| Formula | Space group | Functional | Remark | κ_e(600 K) from paramagnetic DMFT [W m-1 K-1] |
|---|---|---|---|---|
| Tc3Co | P63/mmc | r²SCAN+DMFT at 600 K with a fixed double counting | with mostly assumed scattering | 86.8 |